{"compound": "half-Heusler ZrRhBi", "method": "r2SCAN meta-GGA", "remark": "without LO-TO splitting", "highest zone-center phonon [cm⁻¹]": 192}
{"compound": "TiFe₂Co₂Au intermetallic", "space_group": "Imm2", "system": "+2% biaxial strain in the (001) plane, other dimensions held", "method": "r2SCAN meta-GGA", "remark": "doubtful; without LO-TO splitting", "highest zone-center phonon [cm⁻¹]": 306}
{"compound": "hafnium oxide Hf₄O", "space_group": "Pm3̄m", "method": "DFT (PBEsol)", "remark": "without LO-TO splitting", "highest zone-center phonon [cm⁻¹]": 465}
{"compound": "ZnAsS₃", "space_group": "C2/m", "system": "+1.5% biaxial strain in the (001) plane, other dimensions held", "method": "HSE06+D3", "remark": "without LO-TO splitting", "highest zone-center phonon [cm⁻¹]": 434}
{"compound": "ICl₃", "space_group": "P1̄", "system": "at 6 GPa", "method": "HSE06+D3", "remark": "without LO-TO splitting", "highest zone-center phonon [cm⁻¹]": 385}
{"compound": "HgZn₃STe₃", "space_group": "P3m1", "system": "+2.4% biaxial strain in the (10-10) plane", "method": "GAM", "remark": "without LO-TO splitting", "highest zone-center phonon [cm⁻¹]": 260}
{"compound": "V₄ReMo₃ intermetallic", "space_group": "Fmmm", "method": "SevenNet-0 (machine-learned potential)", "remark": "doubtful: it relaxed to a cell whose proportions differ from the given one's by over 8%; without LO-TO splitting", "highest zone-center phonon [cm⁻¹]": 241}
{"compound": "Ag₄Cl₃Br", "space_group": "I4̄2m", "system": "+0.75% uniaxial strain along [001]", "method": "DFT (PBEsol)", "remark": "without LO-TO splitting", "highest zone-center phonon [cm⁻¹]": 203}